1. 4H-SiC (space group P63mc), B on C's site, 4H polytype, charge -1, C3v symmetry, atom: the defect's B, with 4 Si as neighbours: HSE06 at r²SCAN's lattice Einstein wavenumber ν̃_E in the stiffest direction with the remaining atoms held fixed 820 cm⁻¹
2. alpha-quartz SiO2 (space group P3221), Al on Si's site next to N on O's site, charge 0, C1 symmetry, atom: the defect's Al, with 3 O and 1 N as neighbours: r²SCAN Einstein wavenumber ν̃_E in the stiffest direction with the remaining atoms held fixed 633 cm⁻¹, middle principal Einstein frequency of the atom with the rest of the lattice held fixed 598 cm⁻¹, single-atom vibrational frequency in the softest direction with all other atoms frozen 401 cm⁻¹
3. silicon, pair made of nitrogen on a lattice site and an interstitial fluorine atom (N_Si–F_i), charge 0, C1 but nearly Cs symmetry, atom: the defect's N, with 3 Si as neighbours: r²SCAN Einstein wavenumber ν̃_E in the stiffest direction with the remaining atoms held fixed 623 cm⁻¹, middle principal Einstein frequency of the atom with the rest of the lattice held fixed 608 cm⁻¹, single-atom vibrational frequency in the softest direction with all other atoms frozen 432 cm⁻¹
4. wurtzite GaN (space group P63mc), Be on Ga's site next to O on N's site, charge 0, C3v symmetry, atom: the defect's Be, with 3 N as neighbours: r²SCAN Einstein wavenumber ν̃_E in the stiffest direction with the remaining atoms held fixed 637 cm⁻¹, middle principal Einstein frequency of the atom with the rest of the lattice held fixed 630 cm⁻¹, single-atom vibrational frequency in the softest direction with all other atoms frozen 415 cm⁻¹